DFT results

* monoclinic Fe<sub>4</sub>Al<sub>13</sub>: r2SCAN+DMFT at 600 K with a fixed double counting relative change in resistivity for a tenfold reduction in the assumed scattering rate 77 %
* ScNiSi in Pnma: r2SCAN+DMFT at 600 K with a fixed double counting relative change in resistivity for a tenfold reduction in the assumed scattering rate 89 %
* inverse Heusler Fe<sub>2</sub>CoSi in F-43m: r2SCAN+DMFT at 600 K with a fixed double counting relative change in resistivity for a tenfold reduction in the assumed scattering rate 3 %, paramagnetic PF (DMFT, 600 K) 5.4 μW/(cm K²), κ<sub>e</sub>(600 K) from paramagnetic DMFT 8.6 W/mK
* Fe<sub>5</sub>Al<sub>6</sub> in I4/mmm, double counting: fixed, bands: r2scan, kelvin: 600: r2SCAN+DMFT at 600 K with a fixed double counting relative change in resistivity for a tenfold reduction in the assumed scattering rate 57 %
* MnSb<sub>3</sub> in Im-3: r2SCAN+DMFT at 600 K with a fixed double counting relative change in resistivity for a tenfold reduction in the assumed scattering rate 5 %, paramagnetic PF (DMFT, 600 K) 2.0 μW/(cm K²), κ<sub>e</sub>(600 K) from paramagnetic DMFT 6.6 W/mK
* Fe3Zn10 in Fmm2: r2SCAN+DMFT at 600 K with a fixed double counting relative change in resistivity for a tenfold reduction in the assumed scattering rate 4 %, κ<sub>e</sub>(600 K) from paramagnetic DMFT 8.0 W/mK
* Mn7Co in Im-3m: r2SCAN+DMFT at 600 K with a fixed double counting relative change in resistivity for a tenfold reduction in the assumed scattering rate 4 %, paramagnetic PF (DMFT, 600 K) 0.3 μW/(cm K²), κ<sub>e</sub>(600 K) from paramagnetic DMFT 11.8 W/mK
* CrB<sub>2</sub> in R-3m, double counting: fixed, bands: r2scan, kelvin: 600: r2SCAN+DMFT at 600 K with a fixed double counting relative change in resistivity for a tenfold reduction in the assumed scattering rate 87 %
* Fe<sub>3</sub>Ge in Pm-3m: r2SCAN+DMFT at 600 K with a fixed double counting relative change in resistivity for a tenfold reduction in the assumed scattering rate 7 %, paramagnetic PF (DMFT, 600 K) 0.1 μW/(cm K²), κ<sub>e</sub>(600 K) from paramagnetic DMFT 12.1 W/mK
* MnPt<sub>5</sub> in Cmmm: r2SCAN+DMFT at 600 K with a fixed double counting relative change in resistivity for a tenfold reduction in the assumed scattering rate 69 %
* MnRhAs in P-62m: r2SCAN+DMFT at 600 K with a fixed double counting relative change in resistivity for a tenfold reduction in the assumed scattering rate 5 %, paramagnetic PF (DMFT, 600 K) 0.3 μW/(cm K²), κ<sub>e</sub>(600 K) from paramagnetic DMFT 7.4 W/mK
* Fe5Pd7 in C2/m: r2SCAN+DMFT at 600 K with a fixed double counting relative change in resistivity for a tenfold reduction in the assumed scattering rate 4 %, paramagnetic PF (DMFT, 600 K) 0.1 μW/(cm K²), κ<sub>e</sub>(600 K) from paramagnetic DMFT 13.5 W/mK
* Mn<sub>4</sub>Fe<sub>3</sub>Al in Immm: r2SCAN+DMFT at 600 K with a fixed double counting relative change in resistivity for a tenfold reduction in the assumed scattering rate 4 %, paramagnetic PF (DMFT, 600 K) 0.0 μW/(cm K²), κ<sub>e</sub>(600 K) from paramagnetic DMFT 12.4 W/mK
* cubic Laves phase LuCo<sub>2</sub>: r2SCAN+DMFT at 600 K with a fixed double counting relative change in resistivity for a tenfold reduction in the assumed scattering rate 74 %
* V<sub>3</sub>N<sub>2</sub> in R-3c: r2SCAN+DMFT at 600 K relative change in resistivity for a tenfold reduction in the assumed scattering rate 81 %
* Nd<sub>2</sub>Fe<sub>15</sub>Co<sub>2</sub> in R-3m: r2SCAN+DMFT at 600 K with a fixed double counting relative change in resistivity for a tenfold reduction in the assumed scattering rate 6 %, κ<sub>e</sub>(600 K) from paramagnetic DMFT 13.8 W/mK